At the DFT (PBEsol) level, TiNbCu2 (space group P2/m) shows an a-axis lattice constant of 4.790 Å, a b of 2.658 Å, a cell parameter along the c axis of 8.862 Å, a volumetric mass density of 7.884 g cm⁻³, a ⟨dNN⟩ of 2.647 Å and an angle between the a and c axes of the conventional cell of 90.09 degrees.
At the DFT (PBEsol) level, LiCdSn (space group P6_3/mmc) shows an a-axis lattice constant of 4.825 Å, a cell parameter along the c axis of 6.491 Å, a volumetric mass density of 6.043 g cm⁻³, a ⟨dNN⟩ of 2.932 Å and a minimum distance between any two atoms of 2.785 Å.
At the DFT (PBEsol) level, lanthanum yttriate (space group P3m1) shows an a-axis lattice constant of 3.779 Å and a cell parameter along the c axis of 5.912 Å.
At the DFT (r2SCAN) level, Cd3S2Te (space group C2/m) shows an a-axis lattice constant of 17.56 Å, a b of 3.991 Å, a cell parameter along the c axis of 8.105 Å, a volumetric mass density of 6.344 g cm⁻³, a ⟨dNN⟩ of 2.715 Å and an angle between the a and c axes of the conventional cell of 102.9 degrees.
At the DFT (PBEsol) level, In3PSb2 (space group P3m1) shows an a-axis lattice constant of 4.459 Å, a cell parameter along the c axis of 10.96 Å, a volumetric mass density of 5.447 g cm⁻³, a ⟨dNN⟩ of 2.682 Å and a minimum distance between any two atoms of 2.550 Å.
At the DFT (PBE) level, a Hf_W center in TaWN2 (space group Pmm2) (+1% biaxial strain in the (010) plane ({11-20} of the parent hexagonal lattice), 25% Hf doping) shows an a-axis lattice constant of 2.929 Å, a b of 2.922 Å, a cell parameter along the c axis of 5.091 Å, a mean dopant-site bond length (CN = 6) of 2.259 Å and a volumetric strain based on volume per atom of 1.081 %.
At the PBE+D3(BJ) level, MoSeTe (space group P2_1/m) shows an a-axis lattice constant of 6.288 Å, a b of 3.283 Å, a cell parameter along the c axis of 13.18 Å, a volumetric mass density of 7.483 g cm⁻³, a ⟨dNN⟩ of 2.602 Å and an angle between the a and c axes of the conventional cell of 99.37 degrees.
At the DFT (PBE) level, a thin film exposing the (100) face of ordered Mg0.5Zn0.5F2 (approximately 13 Å in thickness, {110}-oriented with respect to the parent tetragonal axes) shows an a-axis lattice constant of 3.134 Å, a b of 6.725 Å, a ⟨dNN⟩ of 1.998 Å and a thickness between the outermost atoms of 12.74 Å.
At the DFT (PBEsol) level, a N_C center in Si2CGe (space group P6_3mc) (site fraction 1/8) shows an a-axis lattice constant of 3.444 Å, a cell parameter along the c axis of 11.77 Å, a mean dopant-site bond length (CN = 4) of 2.032 Å and a volumetric strain based on volume per atom of 0.597 %.
At the DFT (r2SCAN) level, an As_Sb center in pyrargyrite silver orthothioantimonite (site fraction 1/6) shows an a-axis lattice constant of 10.90 Å, a cell parameter along the c axis of 9.251 Å, a mean dopant-site bond length (CN = 3) of 2.288 Å and a volumetric strain based on volume per atom of -0.797 %.
According to DFT (PBEsol), ordered Ga0.5Al0.5N (space group C222) (biaxial ε∥ = -1.5% in (110) ∥ {100}_cubic) has an a-axis lattice constant of 4.377 Å, a b of 4.513 Å and a cell parameter along the c axis of 4.356 Å.
According to DFT (PBE), ordered Sn0.25Si0.75 (space group Cm) has an a-axis lattice constant of 11.33 Å, a b of 4.049 Å, a cell parameter along the c axis of 13.28 Å and an angle between the a and c axes of the conventional cell of 91.17 degrees.